Calculated properties

BaSrLaTaO6 (Cm), +3% uniaxial strain along [001] / sX-LDA / theoretical smallest direct gap: 4.924 eV